At the rSCAN level, a 2D sheet of Cd₂AsPO₆ (remark: doubtful: it includes the strain energy of another functional's geometry) shows an energy of mixing from CdPO3 and CdAsO3 as such sheets of 1.647 meV/atom.
At the DFT (PBEsol) level, an antimony-on-silicon substitution in Mg₂GeSiN₄ (P2₁, No. 4) (on 1 of 4 sublattice sites) shows a substitution energy of 5.96 eV.
At the SCAN level, YSc₂Al₃N₆ (Cm, No. 8) (remark: doubtful: it includes the strain energy of another functional's geometry) shows a formation energy of -1.61 eV/atom.
According to SevenNet-l3i5+D3(BJ) (machine-learned potential), the (1 1 0) facet of BiNbTe₄ (Imma, No. 74) (11.4 Å slab) has a surface energy of 0.33 J/m2.